{"compound": "glassy InGaZnO4", "system": "O atom (bonded to 2 In, 1 Ga and 1 Zn; 2.53 Å from the defect) at an O vacancy holding one H (charge -1; as H on metal; the missing O was bonded to 2 In and 1 Zn; nearest metals In at 1.8 Å, In at 1.9 Å, Zn at 2.2 Å, Ga at 2.8 Å and Ga at 3.0 Å)", "method": "DFT-r2SCAN", "remark": "not checked against measurements; a learned potential made the glass; the structure isn't a minimum in HSE06; it may ionize in a larger cell; metals trap two of the electrons, and in HSE06 such forms are almost never as stable as charge +1; without the cell's charged background, about 0.2 eV higher per unit of positive charge; with the core hole its sign may differ", "O 1s XPS binding energy shift (initial-state approximation) referenced to the mean of all O sites in the defect-free film [eV]": -0.28, "O 1s binding energy shift in the initial-state approximation, relative to the same atom without the defect [eV]": 0.02}
{"compound": "amorphous In-Zn oxide (In:Zn = 5:1)", "system": "O atom (bonded to 4 In; 3.87 Å from the defect) at interstitial H (charge +1; as a hydroxyl; nearest metals Zn at 2.4 Å, In at 2.6 Å, In at 2.7 Å, In at 3.0 Å and In at 3.1 Å)", "method": "DFT-r2SCAN", "remark": "not checked against measurements; a learned potential made the glass; without the cell's charged background, about 0.2 eV higher per unit of positive charge; with the core hole its sign may differ", "O 1s XPS binding energy shift (initial-state approximation) referenced to the mean of all O sites in the defect-free film [eV]": -0.20, "O 1s binding energy shift in the initial-state approximation, relative to the same atom without the defect [eV]": 0.11}
{"compound": "amorphous oxide with a metal composition of In:Ga:Zn = 3:1:2", "system": "O atom (bonded to 3 In and 1 Zn; 3.99 Å from the defect) at an O vacancy (charge +2; the missing O was bonded to 2 In and 1 Zn; nearest metals Zn at 2.2 Å, In at 2.6 Å, In at 2.6 Å, Zn at 2.9 Å and In at 3.1 Å)", "method": "DFT-r2SCAN", "remark": "not checked against measurements; a learned potential made the glass; without the cell's charged background, about 0.2 eV higher per unit of positive charge; with the core hole its sign may differ", "O 1s XPS binding energy shift (initial-state approximation) referenced to the mean of all O sites in the defect-free film [eV]": 0.02, "O 1s binding energy shift in the initial-state approximation, relative to the same atom without the defect [eV]": 0.22}
{"compound": "amorphous oxide with a metal composition of In:Ga:Zn = 1:1:4", "system": "O atom (neighbours Zn at 1.93 Å (which has 4 O), Zn at 2.04 Å (5 O), Zn at 2.05 Å (5 O), Zn at 2.14 Å (5 O); 2.7 Å from the defect) at interstitial H (charge -1; as H on metal; nearest metals Zn at 1.6 Å, Zn at 1.8 Å, Zn at 2.7 Å, Zn at 3.0 Å and Ga at 3.1 Å)", "method": "DFT-r2SCAN", "remark": "not checked against measurements; a learned potential made the glass; usually not the lowest form at this charge; without the cell's charged background, about 0.2 eV higher per unit of positive charge; with the core hole its sign may differ", "O 1s XPS binding energy shift (initial-state approximation) referenced to the mean of all O sites in the defect-free film [eV]": -0.86, "O 1s binding energy shift in the initial-state approximation, relative to the same atom without the defect [eV]": -0.24}
{"compound": "indium zinc oxide (amorphous, 2 In per 1 Zn)", "system": "O atom (neighbours Zn at 2.06 Å (which has 4 O), In at 2.17 Å (5 O), In at 2.18 Å (6 O), In at 2.18 Å (5 O); 3.25 Å from the defect) at an O vacancy (charge 0; the missing O was bonded to 3 In and 1 Zn; nearest metals In at 1.6 Å, Zn at 1.8 Å, In at 2.0 Å, In at 2.9 Å and In at 3.7 Å)", "method": "DFT-r2SCAN", "remark": "not checked against measurements; a learned potential made the glass; includes a lasting rearrangement of the glass; with the core hole its sign may differ", "O 1s XPS binding energy shift (initial-state approximation) referenced to the mean of all O sites in the defect-free film [eV]": 0.08, "O 1s binding energy shift in the initial-state approximation, relative to the same atom without the defect [eV]": 0.53}
{"compound": "amorphous oxide with a metal composition of In:Ga:Zn = 1:3:6", "system": "O atom (bonded to 5 Zn; 2.78 Å from the defect) at an O vacancy holding one H (charge -1; as H on metal; the missing O was bonded to 1 Ga and 3 Zn; nearest metals Zn at 1.5 Å, Ga at 1.7 Å, Zn at 2.0 Å, Zn at 2.3 Å and Ga at 3.5 Å)", "method": "DFT-r2SCAN", "remark": "not checked against measurements; a learned potential made the glass; metals trap two of the electrons, and in HSE06 such forms are almost never as stable as charge +1; without the cell's charged background, about 0.2 eV higher per unit of positive charge; with the core hole its sign may differ", "O 1s XPS binding energy shift (initial-state approximation) referenced to the mean of all O sites in the defect-free film [eV]": -0.48, "O 1s binding energy shift in the initial-state approximation, relative to the same atom without the defect [eV]": -0.31}
{"compound": "indium zinc oxide (amorphous, 1 In per 5 Zn)", "system": "O atom (bonded to 1 In and 3 Zn; 2.95 Å from the defect) at an O vacancy holding two H (charge +2; as one H on metal and a hydroxyl; the missing O was bonded to 4 Zn; nearest metals Zn at 1.9 Å, Zn at 2.0 Å, Zn at 2.2 Å, Zn at 2.4 Å and Zn at 2.7 Å)", "method": "DFT-r2SCAN", "remark": "not checked against measurements; a learned potential made the glass; without the cell's charged background, about 0.2 eV higher per unit of positive charge; with the core hole its sign may differ", "O 1s XPS binding energy shift (initial-state approximation) referenced to the mean of all O sites in the defect-free film [eV]": 0.07, "O 1s binding energy shift in the initial-state approximation, relative to the same atom without the defect [eV]": 0.28}
{"compound": "amorphous Ga-Zn oxide (Ga:Zn = 5:1)", "system": "O atom (neighbours Ga at 1.84 Å (which has 4 O), Ga at 1.86 Å (4 O), Zn at 1.99 Å (4 O)), defect-free, quenched sample 4", "method": "DFT-r2SCAN", "remark": "not checked against measurements; a learned potential made the glass", "O 1s XPS binding energy shift (initial-state approximation) referenced to the mean of all O sites in the defect-free film [eV]": 0.22}